DFT results

r2SCAN meta-GGA predicts that CuInTe2 (Pmn21) has a density of states within about 0.4 eV of the Fermi level of 0.080 states/eV per atom.

mBEEF predicts that an ultrathin sheet of MnGeTe$_3$ (No. 148) (1 monolayer) has a density of states within about 0.2 eV of the Fermi level of 0.526 states/eV per atom, a spin polarisation near the Fermi level of 99.90 % and a largest spin moment on one atom of 4.147 μB.

DFT (PBEsol) gives Ga replacing Si in ordered Ge$_{0.75}$Si$_{0.25}$C (No. 6) (1-in-4 replacement) a density of states within about 0.4 eV of the Fermi level of 0.236 states/eV per atom.

HSE06 hybrid DFT predicts that a (100)-oriented film of Ti$_2$NbC (titanium niobium carbide) (roughly 10 angstroms thick, using the ordered phase's crystallographic axes, outermost titanium atoms replaced by aluminum) has a work function of 4.35 eV.

OFR2 predicts that Pb substituting for In in AgInSe2 (R-3m) (1 in 7) (remark: doubtful: it includes the strain energy of another functional's geometry) has a substitution energy of 0.16 eV.

PET-OMat-S (machine-learned potential) predicts that ordered Ba$_{0.5}$Ca$_{0.5}$ (No. 129) (remark: doubtful: it relaxed to a cell whose proportions differ from the given one's by over 8%) has an energy of formation of 0.03 eV per atom.

r2SCAN meta-GGA predicts that a neutral S antisite on the Se site (next to 1 Hg and 3 Zn) in Zn$_3$HgSSe$_3$ (No. 1) (32-atom supercell, elemental reference states) has a defect formation energy of -0.14 eV.

r2SCAN meta-GGA gives Sr2TeSeV4O16 (C2/m) (remark: doubtful) a hole mass (harmonic mean over directions) of 2.510 m_e.

r2SCAN+SOC gives BaZn$_2$Si$_2$ (barium zinc silicide) (No. 139) a volume of 20.4 Å³ per atom.

DFT-LDA predicts that Hf substituting for W in NbWCr2 (P4/mmm) (1 in 8) (remark: doubtful: it includes the strain energy of another functional's geometry) has a substitution energy of 0.22 eV.

DFT (PBEsol) gives MnSrBa$_2$S$_5$O (No. 107) (remark: doubtful) a largest spin moment on one atom of 2.275 μB.

HSE06 hybrid DFT predicts that a neutral Si vacancy in Ti3Cr2Si3 (P63/mcm) (32-atom cell) (remark: doubtful: the average over energy may be far from the value at the Fermi level itself, and can even change the other way) has a density of states within about 0.4 eV of the Fermi level of 0.459 states/eV per atom.

r2SCAN+SOC predicts that Sc$_5$RhGa$_4$ intermetallic (No. 123) (remark: doubtful) has a density of states within about 0.2 eV of the Fermi level of 0.415 states/eV per atom.

r2SCAN meta-GGA predicts that a (100)-oriented film of Ni$_3$Ge (nickel germanide) (roughly 9 Å in thickness, outermost Ni sites occupied by Cu) has a theoretical band gap of 0.00 eV.

HSE06 hybrid DFT predicts that GaInLiNaS$_4$ (No. 5) has a theoretical band gap of 3.65 eV.

PBEsol+DMFT predicts that NiPtSi4 (P4/mmm) has a theoretical band gap of 0.00 eV.

r2SCAN meta-GGA gives the (10$\bar{1}$0) facet of ScAgTe$_2$ (scandium silver telluride) (No. 164) (slab thickness = 10.8 Å) a surface energy of 0.48 J/m².

HSE06 hybrid DFT predicts that LiHg11Se6Te6 (P1) (middle pair) (remark: doubtful: it includes the strain energy of another functional's geometry) has an interaction energy of the pair (negative for attraction) of 0.238 eV.

r2SCAN meta-GGA gives Co$_4$Ag$_5$Cu$_3$ intermetallic (No. 156) (remark: doubtful: it includes the strain energy of another functional's geometry) an energy of formation of 0.21 eV per atom.

DFT (PBEsol) gives Fe$_3$Co$_2$Pd intermetallic (No. 123) a transverse speed of sound in a polycrystal of 3.143 km/s and an elastic Debye temperature of 460.4 K.

DFT (PBEsol) predicts that a neutral Ti vacancy in TiNiSi4 (C2/m) (36-atom cell) has a density of states within about 0.4 eV of the Fermi level of 0.354 states/eV per atom.

DFT-LDA predicts that the (110) surface of Ni4AgAl5 (P4/mmm) (6.1 Å film) (remark: doubtful: it includes the strain energy of another functional's geometry) has a surface energy of 1.80 J/m².

r2SCAN+D3(BJ) predicts that W4ReS9Te (Cm) has a volume of 18.9 Å³ per atom.

DFT (PBEsol) gives Ta$_3$Si$_2$ (tantalum silicide) (No. 127) an energy of formation of -0.61 eV per atom.